r2SCAN+D4 run on NO3I (space group No. 2) finished: net spin moment = 0.00 Bohr magnetons per atom
r2SCAN meta-GGA run on ZnMgSeS (space group No. 156) finished: net spin moment = 0.00 Bohr magnetons per atom
r2SCAN meta-GGA run on CoZr2P (space group No. 11) finished: net spin moment = 0.00 Bohr magnetons per atom
r2SCAN+rVV10 run on Co3Hf3SbTe3 (space group R3m) finished: net spin moment = 0.00 Bohr magnetons per atom
DFT (PBE) run on KLaF4 (space group I41/amd) finished: net spin moment = 0.00 Bohr magnetons per atom
r2SCAN+rVV10 run on SnLa2Na2Se5 (space group No. 12) finished: net spin moment = 0.00 Bohr magnetons per atom
r2SCAN+U run on CsVMoCl6 (space group P3m1) finished: net spin moment = 0.00 Bohr magnetons per atom
r2SCAN meta-GGA run on FeMn2Cr5 (space group No. 123) finished: net spin moment = 0.75 Bohr magnetons per atom
DFT (PBE) run on UY2Te6 (space group No. 71) finished: net spin moment = 0.00 Bohr magnetons per atom
r2SCAN meta-GGA run on Ca2PN3 (space group Cmce) finished: net spin moment = 0.00 Bohr magnetons per atom
r2SCAN meta-GGA run on Mg2Y3N4Cl (space group No. 156) finished: net spin moment = 0.00 Bohr magnetons per atom
r2SCAN meta-GGA run on MnOs2Si (space group No. 225) finished: net spin moment = 0.00 Bohr magnetons per atom